formula	space group	functional	atomic volume [Å3/atom]
Pb6SSe2Te3	#5	PET-OMAD-S (machine-learned potential)	30.4